orthorhombic CoPt(NH3)4(C2O4)2·4H2O [I222]
functional: HSE06
maximum absolute local magnetic moment on Co (atomic-sphere integration): 2.62 μ_B